Simulation summary

InF3 + CH3 → InF2 + CH3F (abstraction, gas phase) was studied in CCSD(T)//ωB97X-D3(BJ) (remark: the same calculation in ωB97M-V missed its lab check on activation energies; its basis overbinds saddles with such heavy atoms, so the barrier is probably too low), where its ΔH‡(298 K) relative to separated reactants on the doublet surface equals 83.4 kJ/mol.
Within optB88-vdW//rev-vdW-DF2, RuH(PF2)2(PF3)* → RuH(PF2)(PF3)* + PF2* on Ru(0001) (remark: this method puts whole depositions too far uphill) is found to have a reaction energy at infinite separation of the adsorbed species of 0.21 eV.
Hf0.5Zr0.5O2:Ba (3.12 cat%) in the monoclinic P21/c phase with compensating V_O on 1.56% of sites (epitaxial constraint: polar phase (001), biaxial strain -1%, orientation of lowest energy for this phase, 1 SQS, Zr16Hf15BaO63) was studied in PBEsol (remark: not checked against measurements), where its one third of the trace of the static dielectric tensor at fixed strain equals 19.3, its static ε^S33 in the film frame, long axis along the normal and twofold axis in the plane equals 16.5, its mean electronic dielectric constant equals 5.15, its smallest principal value of εr^S (static) equals 16.0, its intermediate principal component of the static permittivity tensor (clamped) equals 20.7 and its highest principal static k value at fixed strain equals 21.0.
An O atom (bonded to 3 Al at 1.73 to 1.89 Å; 1.8 Å from the defect's centre; 3.1 Å into the amorphous Al2O3 from the interface) at an O vacancy (charge +2; 1.9 Å into the amorphous Al2O3 from the interface) in a stack of all-amorphous HfO2-on-Al2O3 stack was studied in HSE06 ΔSCF (remark: atoms' shifts narrowly missed their lab check; one small model of the interface; includes a wider rearrangement of the stack; the band offset between the layers probably has the wrong sign), where its O 1s core-electron binding energy shift (ΔCEBE), zeroed at the interior average of the amorphous HfO2 film without the defect equals 1.46 eV.
The removal of one surface atom as CuF(g) on initially unpassivated copper (111) surface with fluorine adsorbed to an areal density of 13.7 atoms/nm² (0.66 nm² supercell) was studied in rev-vdW-DF2//r²SCAN+rVV10 (remark: not checked against measurements; a rebuilt layer, which a real surface needn't reach; an upper bound), where its energy required for removal at the least strongly held site found, any ligands being taken from the surface equals 3.13 eV.
a silicon dangling bond backed by one atom each of germanium, oxygen and silicon with added chlorine close to where HfO2/SiO2 meets Si0.75Ge0.25(001) strained to silicon (0.6 Å beneath interface 1 in Si0.75Ge0.25, upper (001) Si0.75Ge0.25–SiO2 interface) was studied in HSE06 (remark: one site in one model; the site was built around H, so may be tight; a lower structure may be missing; not checked against measurements), where its passivation energy ΔE_pass w.r.t. molecular Cl2 at EF − E_VBM = Eg/2 in Si0.75Ge0.25 (< 0 if exothermic) equals -2.46 eV and its passivation reaction energy (negative if exothermic) from HCl, releasing 1/2 H2 (Fermi level at mid-gap of Si0.75Ge0.25) equals -1.48 eV.
A Ga atom (bonded to 4 O; 3.97 Å from the defect) at an O vacancy (charge 0; the missing O was bonded to 2 In and 2 Zn; nearest metals In at 1.7 Å, Zn at 1.9 Å, In at 2.1 Å, Zn at 2.1 Å and Ga at 3.4 Å) in amorphous InGaZnO4 of low density (5.24 g/cm³) was studied in r2SCAN (remark: such values missed their lab check; a learned potential made the glass), where its ⁷¹Ga quadrupole coupling constant (C_Q) equals 15.8 MHz and its electric field gradient asymmetry parameter equals 0.83.
An O atom (bonded to 2 In and 2 Zn; 3.12 Å from the defect) at interstitial H (charge -1; as H on metal; nearest metals In at 1.8 Å, In at 2.3 Å, Zn at 2.4 Å, Zn at 3.0 Å and Zn at 3.1 Å) in amorphous phase of In-Ga-Zn-O with 2:1:1 cation stoichiometry was studied in r2SCAN (remark: such values missed their lab check; a learned potential made the glass; usually not the lowest form at this charge), where its oxygen-17 quadrupolar coupling C_Q equals -3.33 MHz and its electric field gradient asymmetry parameter equals 0.65.
the electron-induced cleavage of a free As(SH)3 molecule into neutral As(SH)2, the SH⁺ fragment ion and 2 outgoing electrons was studied in PBE0-D3(BJ)//ωB97X-D3(BJ) (remark: not checked against measurements), where its reaction threshold energy from thermochemistry at 0 K equals 12.81 eV.
A surface Si atom (bonded to 3 Si, and to Ru of the adsorbate; 0.2 Å below the adsorbate-free surface's top heavy atom) beside intact adsorbed RuCp2 on unpassivated silicon (100) in the p(2×2) tilted-dimer structure (surface coverage 0.85 nm⁻²) was studied in r²SCAN ΔSCF on r²SCAN+rVV10 geometries (remark: its lab check passed, but had no case like this; partly dissociated, with a bond stretched by over 18%), where its silicon 2p3/2 ionisation energy referred to the adsorbate-free surface's vacuum level after calibration against a single measured line equals 104.10 eV, its Si 2p3/2 core-level shift with respect to the substrate line equals -0.14 eV, its initial-state component of the Si 2p3/2 binding energy shift with respect to the substrate line equals -0.16 eV and its Si 2p3/2 XPS shift due to final-state effects, measured from the substrate's own peak equals 0.02 eV.
Within PBE0-D3(BJ), gaseous Si(NHtBu)4 is found to have a μ of 0.01 D, a HOMO level of -6.09 eV, a computed ΔE_HOMO-LUMO of 5.79 eV, a zero-point vibrational energy (ZPVE) of 1458.3 kJ/mol, a molar entropy under standard conditions of pressure, 298 K of 739 J/(mol K) and a harmonic wavenumber of the most intense infrared absorption of 1268 cm^-1.
Within r²SCAN+rVV10, a rutile cell of 8 TiO2 formula units with substitution of 2 P for Ti and 2 N for O (lowest-energy arrangement identified, zero stress, space group C2, ideal rutile cell setting with a ≤ b) (remark: this method missed its lab check; the rutile cell is partly reconstructed; the cell is polar, so this may be a frozen ferroelectric's response; undoped rutile TiO2 comes out much too soft) is found to have a frequency of the soft mode polarized along a of 330 cm^-1, an ω_soft (E ∥ b) of 330 cm^-1, a soft-mode wavenumber along c of 137 cm^-1, an a-axis soft-mode contribution normalized to the a-axis ionic dielectric constant of 0.16, a ratio of the soft-mode dielectric strength to the ionic permittivity along b of 0.16 and a soft-mode dielectric strength normalised to the sum over all polar phonons (E ∥ c) of 0.31.
Within PBE0-D3(BJ), gaseous TiEt(OMe)3 is found to have a μ of 1.66 D, a HOMO level of -6.68 eV, a computed ΔE_HOMO-LUMO of 6.20 eV, a zero-point vibrational energy (ZPVE) of 495.6 kJ/mol, a molar entropy under standard conditions of pressure, 298 K of 531 J/(mol K) and a harmonic wavenumber of the most intense infrared absorption of 1206 cm^-1.
Within ωB97M-V//ωB97X-D3(BJ), the gas-phase dissociative electron attachment e⁻ + MoEtCl4 → MoCl4⁻ + C2H5 (remark: not checked against measurements) is found to have a reaction threshold energy from thermochemistry at 0 K of -2.04 eV.
Within PBEsol ΔSCF on r²SCAN+rVV10 geometries, a C atom (bonded to 2 C, and to 3 Mo of the surface; one of 2 alike) of intact adsorbed 3-hexyne on bare Mo(110) slab (surface coverage 0.89 nm⁻²) (remark: not checked against measurements) is found to have a core-level C 1s binding-energy shift (relative to C bonded to 2 C in gaseous hexyne, after adding the adsorbate-free surface's work function) of -1.11 eV.
Within harmonic transition-state theory on optB88-vdW//rev-vdW-DF2, the reaction CoO(iPr-amd)* → Co(iPr-amd)* + O* on Co(0001) (iPr-amd: N,N'-diisopropylacetamidinate) (remark: the same calculation in rev-vdW-DF2 missed its lab check on barriers; the saddle has no imaginary mode on a rigid slab; the barrier may be far too high, as the path may not begin at the reactant's lowest pose) is found to have a base-10 logarithm of the forward reaction rate constant in s⁻¹ at 200 °C of 3.0, a base-10 logarithm of the forward reaction rate constant in s⁻¹ at 300 °C of 4.7, a base-10 logarithm of the forward reaction rate constant in s⁻¹ at 400 °C of 5.9 and a log10(k_rev/s⁻¹) at 300 °C, per site at unit coverages of 6.7.